Q: What does r2SCAN+rVV10 give for TiO2 in the α-PbO2 structure with 2 Ti replaced by Lu and 1 oxygen vacancy in a cell of 8 formula units (lowest arrangement found, stress-free, space group P1) (remark: not checked against measurements; the α-PbO2-type cell is probably only metastable; the α-PbO2-type cell is partly reconstructed; the α-PbO2-type cell's phonons weren't tested)?
A: The mean bond distance around Ti is 1.929 Å, the effective coordination number (ECoN) of Ti is 5.3, the mean bond distance around Lu is 2.236 Å and the effective coordination number (ECoN) of Lu is 6.7.

Q: What does harmonic transition-state theory on RPBE//rev-vdW-DF2 give for CH3* → CH2* + H* on the Si/Ti-terminated C54-TiSi2(131) surface (lattice parameters a < b < c)?
A: The log10 of the rate constant of the forward reaction in s⁻¹ at 200 °C is 4.5, the log10 of the rate constant of the forward reaction in s⁻¹ at 300 °C is 5.9, the log10 of the rate constant of the forward reaction in s⁻¹ at 400 °C is 6.9 and the log10 of the site-normalized backward rate constant in s⁻¹ at unit coverages, 300 °C is 6.6.

Task: estimate the HSE06 (partly with r2SCAN force constants) + T-matrix and Boltzmann transport result for Na on Ga's site in wurtzite GaN (P63mc) (charge -2, no free-carrier scattering, 1e20 defects/cm³) (remark: the same calculation in r2SCAN missed its lab check on dopants that give free carriers; the defect's scattering is probably a little low).
Answer: average rate of phonon scattering by defects at 1 THz 0.13 ns⁻¹, average rate of phonon scattering by defects at 1.5 THz 0.62 ns⁻¹, average rate of phonon scattering by defects at 2 THz 1.9 ns⁻¹, average rate of phonon scattering by defects at 3 THz 10 ns⁻¹, average rate of phonon scattering by defects at 4 THz 36 ns⁻¹ and average rate of phonon scattering by defects at 6 THz 33 ns⁻¹

Task: estimate the a collision-limit estimate on ωB97M(2)//PBE0-D3(BJ) result for the gas-phase reaction TiCl(OMe)3 → TiCl(OMe)2 + OMe (remark: not checked against measurements).
Answer: maximum possible log10 k∞ at 200 °C, k∞ in s⁻¹ -23.9, maximum possible log10 k∞ at 300 °C, k∞ in s⁻¹ -16.2 and maximum possible log10 k∞ at 400 °C, k∞ in s⁻¹ -10.8

Task: estimate the DD-r2SCAN result for Li on Ga's site next to interstitial H in β-Ga2O3 (C2/m) (in its lowest form at each charge) (remark: the supercell may bias an open shell's anisotropy; not checked against measurements).
Answer: slope of the defect formation energy versus biaxial strain in the (001) plane (tensile positive) for charge state 0 -92 meV/% and ∂E_form/∂ε for [100] uniaxial loading with free lateral relaxation, tensile strain positive, charge 0 -66 meV/%

Task: estimate the r2SCAN+rVV10 with HSE06 band edges result for an interstitial Zn atom in α-germanium telluride (R3m) (remark: a lower state may be missing; this method missed its lab check on levels).
Answer: ZPL (e⁻ capture at q = +1) 0.48 eV and reorganisation energy λ for electron capture by a centre of charge +1 0.46 eV

Q: What does DFT-r2SCAN give for lanthanum-doped AlN, hexagonal BN-like polymorph with planarity enforced, 8.33% cation-site doping (clamped to the wurtzite phase's (0001) plane at +2% biaxial strain, one quasi-random Al44La4N48 cell) (remark: not checked against measurements)?
A: The relative energy (wurtzite film = 0) is 326.6 meV per formula unit.

Q: What does DFT-r2SCAN give for monoclinic (P21/c) ZrO2 with Mg on 3.12% of the cation sites and compensating vacancies on 1.56% of the O sites (clamped to the polar phase's (111) plane at +1% biaxial strain, in its own lowest orientation, one quasi-random Zr31MgO63 cell) (remark: not checked against measurements; the monoclinic phase is strongly distorted)?
A: The mean static dielectric constant at fixed strain is 22.2, the static relative permittivity perpendicular to the film plane, strain held fixed, long axis inclined about 55° and twofold axis about 55° to the normal, the normal within the obtuse monoclinic angle is 22.7, the ε_∞ (mean) is 4.96, the minimum principal value of the static relative permittivity tensor at fixed strain is 20.9, the ε_2^S (static, ε_1^S ≤ ε_2^S ≤ ε_3^S, principal values) is 22.2 and the largest principal static relative permittivity ε^S is 23.6.

Q: What does HSE06 ΔSCF on r2SCAN+rVV10 geometries give for a C atom (in CH3O3S; bonded to 3 H and S) of reacted MeSO3H (split into CH3O3S (on Si) and H (on N)) on a-Si3N4 surface at coverages of 4.3 nm⁻² for NH2 and 4.3 nm⁻² for NH (coverage 0.86 per nm²) (remark: not checked against measurements; one small patch, and a learned potential made the glass; the surface is metastable, as it has a lower form; other products may be lower)?
A: The C 1s core-level shift relative to C bonded to 3 H and S in gas-phase MeSO3H is -1.42 eV.

Q: What does DFT-r2SCAN give for an O atom (bonded to 2 In and 2 Zn; 2.72 Å from the defect) at interstitial H (charge +1; as a hydroxyl; nearest metals Zn at 2.3 Å, Zn at 2.4 Å, Zn at 2.4 Å, In at 2.5 Å and Ga at 3.0 Å) in non-crystalline In–Ga–Zn oxide with [In]:[Ga]:[Zn] = 4:2:3 (remark: not checked against measurements; a learned potential made the glass; without the cell's charged background, about 0.2 eV higher per unit of positive charge; with the core hole its sign may differ)?
A: The initial-state O 1s binding energy relative to the average for oxygen in the defect-free film is 0.55 eV and the change in the atom's initial-state O 1s binding energy on introducing the defect is 0.05 eV.

Q: What does PBEsol + Landauer transport give for the [010]-tilt symmetric (307) grain boundary in MoSi2 (C11b structure) (remark: the same calculation in r2SCAN missed its lab check on pure metals' clean boundaries; sensitive to the cell, as the crystal has few channels)?
A: The AR is 10.2 fΩ m², the mean probability of electron backscattering at the interface is 61.2 % and the area-normalized Landauer conductance is 0.05984 ×10¹⁵ S/m².

Task: estimate the r2SCAN+rVV10//rev-vdW-DF2 result for splitting of Mo(CH3)Cl* into co-products MoCl* and CH3* on the (321) face of molybdenum (remark: this method puts whole depositions too far uphill).
Answer: energy change of the surface reaction, each species adsorbed on its own -0.48 eV

Q: What does DFT-r2SCAN give for an O atom (bonded to 1 In, 1 Ga and 2 Zn; 2.72 Å from the defect) at an O vacancy holding two H (charge 0; as two H on metals; the missing O was bonded to 4 In; nearest metals In at 2.1 Å, In at 2.3 Å, In at 2.3 Å, In at 2.5 Å and Zn at 3.5 Å) in low-density non-crystalline InGaZnO4 (mass density 5.53 g/cm³) (remark: such values missed their lab check; a learned potential made the glass; the structure isn't a minimum in HSE06)?
A: The ¹⁷O quadrupole coupling C_Q (eQV_zz/h) is 3.43 MHz and the quadrupolar asymmetry parameter η_Q is 0.51.

Task: estimate the ωB97M-V/C-PCM//B3LYP-D4 result for the aqueous reaction of HF with the hydrogen-terminated Si10 cage that cleaves the Si(OH)2-Si bond at an edge site representing the (100) surface (3 further explicit waters, etchant at 1 mol/L, associative path) (remark: this method missed its lab check; the vibrations don't confirm a saddle).
Answer: overall free-energy barrier ΔG‡ (25 °C, largest climb from the reactants or any earlier minimum) 71.0 kJ/mol and log10 of the Eyring rate constant per bond (s⁻¹) at 25 °C and 1 M etchant 0.4

Q: What does LDA on r2SCAN+rVV10 geometries give for a freestanding (010)-oriented monoclinic Hf0.5Zr0.5O2 (P21/c) thin film with a thickness of 12 cation layers (Hf and Zr in alternate planes, bare) (remark: not checked against measurements)?
A: The surface energy (mean of both faces) is 1.67 J/m2, the total energy relative to the bulk m-phase (P21/c) is 230.3 meV per cation and the absolute difference in E_vac between the top and bottom surfaces is 0.08 eV.

Q: What does optB88-vdW//r2SCAN+rVV10 give for bis(cyclopentadienyl)ruthenium adsorbed on a full inhibitor layer of trimethoxy(propyl)silane (bound by Si(nPr)(OMe)3 + H* → SiC5H13O2* + CH4O; 2.8 per nm²), less one molecule per cell, on amorphous SiO2 with 4.1×10¹⁴ OH/cm² (1.45 nm² cell) (remark: not checked against measurements; one patch of a glass that a learned potential made; the slab has a lower form)?
A: The adsorption energy for molecular (undissociated) adsorption, negative if favourable is -0.96 eV.

Task: estimate the DD-r2SCAN result for Zn on Si's site next to interstitial Li in diamond cubic Si (Fd-3m) (in its lowest form at each charge).
Answer: lowest diagonal component of the elastic dipole tensor in its principal axes, for charge state -1 and a Fermi level at the valence band edge (positive if it swells the crystal) 3.8 eV, intermediate principal value of the elastic dipole tensor (positive = expansive) for charge state -1, Fermi level at the VBM 3.8 eV and maximum eigenvalue of the elastic dipole tensor P_ij for q = -1 and E_F = E_VBM (positive = expansive) 5.0 eV

Task: estimate the ωB97X-D3(BJ) result for the gas-phase reaction MoOF4 + Si(O)(OSiH3)2 → MoO(OSiF(OSiH3)2)F3 (second reactant: a molecular model of a silanone, which is an Si=O; surface modeled: silica) (remark: the new group bends back onto the metal, which a surface may not allow).
Answer: Hirshfeld charge of the molybdenum atom in the product 1.07 e and q_Hirshfeld(Si) at the reaction site in the product 0.63 e

Task: estimate the a collision-limit estimate on PBE0-D3(BJ) result for the gas-phase reaction B(NH2)(NMe2)2 → B(NMe2)2 + NH2 (remark: not checked against measurements).
Answer: maximum possible log10 k∞ at 200 °C, k∞ in s⁻¹ -36.1, maximum possible log10 k∞ at 300 °C, k∞ in s⁻¹ -26.5 and maximum possible log10 k∞ at 400 °C, k∞ in s⁻¹ -19.8

Q: What does DFT-HSE06 give for a Zn-on-Si substitution in sinoite (disilicon dinitride oxide) (charge -1, spin 1/2, about C1 symmetry, nucleus: O with 2 Si at 1.62 to 1.63 Å, 2.66 Å from the atom with the most spin)?
A: The smallest-magnitude principal value of the ¹⁷O hyperfine tensor is -6.70 MHz, the principal component of A(¹⁷O) with the second-largest magnitude is -6.81 MHz, the ¹⁷O principal hyperfine coupling constant (largest in magnitude) is -16.9 MHz and the core contribution to the ¹⁷O Fermi contact term is 2.42 MHz.

Task: estimate the transition-state theory on r2SCAN+rVV10 result for MoCl5 adsorbed on a full inhibitor layer of butylphosphonic acid (bound by BuPO3H2 → PC4H10O3* + ½ H2; 5.7 per nm²), less one molecule per cell, on bare Ru(0001) surface (1.57 nm² cell) (remark: not checked against measurements; each molecule is taken to wait as the bound ion; the adsorbed precursor is ionized, so this holds only at about one per cell; the reference layer relaxed to a lower form; with estimated vibrations).
Answer: Arrhenius activation energy for molecular desorption (400 °C) 1.91 eV, base-10 logarithm of the Arrhenius A factor for non-dissociative desorption in s⁻¹ at 400 °C 16.8, log10 of the molecular desorption rate constant in s⁻¹ at 250 °C -1.5, log10 of the molecular desorption rate constant in s⁻¹ at 400 °C 2.6 and log10 of the molecular desorption rate constant in s⁻¹ at 550 °C 5.2

Q: What does LAK on r2SCAN geometries give for an O atom (neighbours Zn at 1.91 Å (which has 4 O), Zn at 2.00 Å (4 O), In at 2.15 Å (5 O), In at 2.27 Å (4 O); 2.49 Å from the defect) at an O vacancy holding one H (charge 0; as H on metal; the missing O was bonded to 1 In and 3 Zn; nearest metals In at 1.9 Å, Zn at 1.9 Å, In at 2.4 Å, In at 2.6 Å and Zn at 3.2 Å) in amorphous In-Zn-O with In:Zn = 1:2 (remark: not checked against measurements; a learned potential made the glass; it may ionize in a larger cell; this form is never the stable one in HSE06)?
A: The A_iso(¹⁷O) is -66.1 MHz, the ¹⁷O hyperfine principal value (smallest in magnitude) is -53.0 MHz, the ¹⁷O hyperfine coupling A_yy (intermediate-magnitude principal value) is -53.6 MHz and the ¹⁷O hyperfine principal value (largest in magnitude) is -91.7 MHz.

Q: What does r2SCAN-D4//ωB97X-D3(BJ) give for the gas-phase dissociative electron attachment e⁻ + SnMe(OMe)3 → Sn(OMe)3 + CH3⁻ (remark: not checked against measurements)?
A: The E_th (thermochemical, 0 K) is 2.61 eV.

Task: estimate the r2SCAN + a Boltzmann size-effect model result for OsAl (Pm-3m) ((001) top surface, current in that plane and perpendicular to [100], single crystal with fully diffuse surfaces) (remark: not checked against measurements; its bulk resistivity comes from a calculation that missed its lab check).
Answer: thin-film resistivity at 295 K and 5 nm thickness 9.88 μΩ-cm, thin-film resistivity at 295 K and 10 nm thickness 8.19 μΩ-cm and thin-film resistivity at 295 K and 20 nm thickness 7.30 μΩ-cm